- amorphous InGaZnO4 with a low mass density of 5.24 g cm⁻³, O atom (neighbours Ga at 1.86 Å (which has 4 O), Zn at 1.94 Å (4 O), In at 2.21 Å (6 O)), defect-free, quenched sample 5, 1 eV broadening, energy scale calibrated to ZnO's measured peak: LAK with a full core hole on r2SCAN geometries (remark: such values missed their lab check; a learned potential made the glass) E_onset (O K-edge, σ = 0.25 Mb) 531.62 eV, O K-edge XAS intensity-weighted average energy (IWAE, 528–548 eV) 538.37 eV, oxygen K-edge absorption peak energy (1st of 4 peaks) 533.0 eV, O K-edge absorption peak energy (2nd of 4 peaks) 535.9 eV, O K-edge XANES peak position (peak 3 of 4) 540.1 eV, position of the 4th of 4 absorption peaks at the O K edge 542.6 eV